{"compound": "A15 Nb3Rh", "method": "WC+SOC", "density of states within about 0.2 eV of the Fermi level [states/eV per atom]": 0.790}
{"compound": "AlPtNiZn", "space_group": "I-4m2", "method": "DFT-PBEsol", "density of states within about 0.2 eV of the Fermi level [states/eV per atom]": 0.310, "mean Fermi velocity [10⁵ m/s]": 7.646, "shear modulus (Hill average) [GPa]": 69.30, "Young's modulus (Hill average) [GPa]": 185.3, "elastic constant C11 [GPa]": 254.9, "elastic constant C12 [GPa]": 139.2}
{"compound": "CuPtO3", "space_group": "R-3", "method": "DFT (LDA)", "density of states within about 0.2 eV of the Fermi level [states/eV per atom]": 0.787}
{"compound": "RhPtAs", "space_group": "F-43m", "method": "DFT-r2SCAN", "density of states within about 0.2 eV of the Fermi level [states/eV per atom]": 0.724, "mean Fermi velocity [10⁵ m/s]": 3.274, "Drude plasma energy (mean over directions) [eV]": 4.373, "resistivity times mean free path, ρλ (mean over directions) [10⁻¹⁶ Ω m²]": 13.52}
{"compound": "Y2IrSi2", "space_group": "P4/mbm", "method": "LDA (VWN)", "density of states within about 0.2 eV of the Fermi level [states/eV per atom]": 0.503}
{"compound": "A15 Ta3Au", "system": "uniaxial strain ε = +1% along [001]", "method": "DFT (LDA)", "density of states within about 0.2 eV of the Fermi level [states/eV per atom]": 1.428}
{"compound": "TiTaWAl", "space_group": "F-43m", "method": "DFT-PBEsol", "remark": "doubtful: the average over energy may be far from the value at the Fermi level itself, and can even change the other way", "density of states within about 0.2 eV of the Fermi level [states/eV per atom]": 0.357}
{"compound": "LaCuAl2Ga", "space_group": "I4mm", "method": "DFT-PBEsol", "density of states within about 0.2 eV of the Fermi level [states/eV per atom]": 0.285, "shear modulus (Hill average) [GPa]": 58.58, "Young's modulus (Hill average) [GPa]": 144.5, "elastic constant C11 [GPa]": 159.9, "elastic constant C12 [GPa]": 41.19, "elastic constant C13 [GPa]": 68.00}
{"compound": "YZn3", "space_group": "Pm-3m", "method": "DFT (LDA)", "density of states within about 0.2 eV of the Fermi level [states/eV per atom]": 0.787, "mean Fermi velocity [10⁵ m/s]": 4.878}
{"compound": "Cu2NbAs2", "space_group": "P-3m1", "method": "DFT-r2SCAN", "density of states within about 0.2 eV of the Fermi level [states/eV per atom]": 0.620}
{"compound": "TiNbRu6", "space_group": "P4/mmm", "method": "vdW-DF-C09", "density of states within about 0.2 eV of the Fermi level [states/eV per atom]": 1.180}
{"compound": "D03 Mn3Ga", "space_group": "Fm-3m", "method": "HSE12s", "remark": "not the ground state", "density of states within about 0.2 eV of the Fermi level [states/eV per atom]": 0.425, "spin polarisation near the Fermi level [%]": -57.50, "largest spin moment on one atom [μB]": 4.489, "observed": "Mn3Ga (D0_22, I4/mmm): ordered moment 3.29 μB (for Mn, 2b site, total magnitude, tilted 21 deg from c-axis, neutron diffraction)"}
{"compound": "Nb3W5", "space_group": "I-4m2", "method": "r²SCAN+SOC", "density of states within about 0.2 eV of the Fermi level [states/eV per atom]": 0.431}
{"compound": "La2Ni2Al", "space_group": "Immm", "method": "DFT-HSE06", "density of states within about 0.2 eV of the Fermi level [states/eV per atom]": 0.540}
{"compound": "MoS3", "space_group": "Imma", "system": "+2% biaxial strain in the (001) plane", "method": "DFT-r2SCAN", "density of states within about 0.2 eV of the Fermi level [states/eV per atom]": 0.631, "energy relative to the unstrained cell [meV/atom]": 8.789, "mean in-plane stress, positive in tension [GPa]": 3.735}
{"compound": "In3Te4", "space_group": "R-3m", "system": "biaxial ε∥ = +1%, (0001) plane", "method": "LDA (VWN)", "density of states within about 0.2 eV of the Fermi level [states/eV per atom]": 0.295}
{"compound": "Ti4IrCu3", "space_group": "P4mm", "method": "LAK", "density of states within about 0.2 eV of the Fermi level [states/eV per atom]": 0.660}
{"compound": "Nb5In", "space_group": "P-62m", "method": "DFT-HSE06", "density of states within about 0.2 eV of the Fermi level [states/eV per atom]": 1.011}
{"compound": "1T-TiS2", "system": "+2.4% shear deformation between [1-100] and [11-20]", "method": "r²SCAN+D3(BJ)", "density of states within about 0.2 eV of the Fermi level [states/eV per atom]": 0.069, "energy relative to the unstrained cell [meV/atom]": 2.152, "shear stress [GPa]": 1.490}
{"compound": "Au2CuZn", "space_group": "P4/mmm", "method": "DFT (LDA)", "density of states within about 0.2 eV of the Fermi level [states/eV per atom]": 0.269}
{"compound": "TiCu", "space_group": "P21/m", "system": "using the TiPt cell parameters", "method": "DFT-HSE06", "density of states within about 0.2 eV of the Fermi level [states/eV per atom]": 0.593, "spin polarisation near the Fermi level [%]": -2.95, "largest spin moment on one atom [μB]": 1.043}
{"compound": "Pt3Cd2Cu", "space_group": "P-3m1", "system": "on the lattice of Pt3Ag2Cu", "method": "DFT-HSE06", "density of states within about 0.2 eV of the Fermi level [states/eV per atom]": 0.407}
{"compound": "Ge3S3Se2Te", "space_group": "P3m1", "method": "DFT (LDA)", "density of states within about 0.2 eV of the Fermi level [states/eV per atom]": 0.327}
{"compound": "Tl3BiS4", "space_group": "I4/mmm", "method": "DFT-HSE06", "density of states within about 0.2 eV of the Fermi level [states/eV per atom]": 0.369}